DFT results

When Rh4AuMg3 (space group I41/amd) (at 2.5 GPa) is calculated with mBEEF, the theoretical electronic band gap is 0.00 eV.
When Mo$_2$ScB$_6$ (space group P6/mmm, no. 191) is calculated with HSE12, the theoretical electronic band gap is 0.00 eV.
We ran rVV10 on Mo4Te5S3 (space group Cm) (+4.5% shear strain between [001] and [010]) and found that its energy difference ΔE with respect to the unstrained lattice is 7.719 meV atom⁻¹ and its stress in shear is 2.318 GPa.
We ran DFT (r2SCAN) on Li$_2$MgSiS$_4$ (space group I$\bar{4}$2m, no. 121) and found that its theoretical smallest valence-to-conduction band gap at the same k-point is 3.821 eV.
We ran DFT (PBEsol) on Sc$_3$LaO$_6$ (space group Imm2, no. 44) ((010) biaxial strain, ε = +0.5%) and found that its theoretical electronic band gap is 3.55 eV.
When SrN6 (space group P21/m) is calculated with PET-OMat-S (machine-learned potential), the mean atomic volume is 14.9 Å^3/atom.
We ran optB88-vdW on ScCo2Ga4 (space group R-3m) and found that its theoretical electronic band gap is 0.00 eV.
We ran DFT (r2SCAN) on MnBiF$_6$ (space group R$\bar{3}$, no. 148) and found that its density is 5.145 g/cm^3, its mean nearest-neighbor separation is 1.974 Å, its unit cell dimension a is 5.350 Å, its unit cell dimension c is 14.76 Å and its average Mn-site bond length (6 nearest neighbors) is 1.933 Å.
We ran DFT (r2SCAN) on Cu$_2$Ge$_3$ (space group P6$_3$/mmc, no. 194) (lattice fixed to that of Au$_2$Ge$_3$) and found that its DOS within ~0.2 eV of E$_F$ is 0.471 states/eV per atom.
When ordered GeS$_{0.25}$Se$_{0.5}$Te$_{0.25}$ (space group R3m, no. 160) is calculated with r²SCAN-L, the theoretical electronic band gap is 0.38 eV.
When Ga5Al3As8 (space group R3m) (R3m order with 38% unlike pairs) is calculated with SevenNet-l3i5 (machine-learned potential), the mean atomic volume is 23.8 Å^3/atom.
When Co5Al7 (space group Amm2) (+4.5% shear strain between [100] and [010]) is calculated with hybrid DFT (HSE06) (remark: doubtful: the cells may be in different spin or electronic states, so their differences needn't come from the stated change), the total magnetic moment per atom is 0.47 Bohr magnetons per atom.
When CBrN (space group Pmmn, no. 59) ((010) biaxial strain, ε = +1.6%) is calculated with DD-r²SCANH, the theoretical smallest valence-to-conduction band gap at the same k-point is 8.787 eV.
We ran PET-OMat-S (machine-learned potential) on Co3AgSn3 (space group Cm) and found that its heat of formation is 0.10 eV atom⁻¹.
When Fe$_3$Cr (space group P$\bar{6}$m2, no. 187) is calculated with DFT (PBEsol) (remark: without LO-TO splitting), the maximum zone-center phonon frequency (no LO-TO splitting) is 297 cm^-1.
We ran rVV10 on C$_4$H$_{16}$Cl$_6$N$_2$Pt (space group Immm, no. 71) (remark: doubtful) and found that its CBM effective mass is 1.52 m_e.